a-InGaZnO$_4$ model prepared by cooling at 3 K/ps, Ga atom (neighbours O at 1.92, 1.97, 2.00, 2.02 and 2.06 Å; H at 1.72 Å; nearest metal Ga at 2.96 Å; 1.72 Å from the defect) at interstitial H (charge -1; as H on metal; nearest metals Ga at 1.7 Å, Zn at 1.8 Å, Ga at 2.5 Å, In at 2.9 Å and In at 3.2 Å) by r2SCAN ΔSCF (remark: not checked against measurements; a learned potential made the glass; usually not the lowest form at this charge; without the cell's charged background, about 0.2 eV higher per unit of positive charge) → XPS chemical shift ΔE$_b$ of the Ga 2p level relative to its mean in the defect-free film -0.42 eV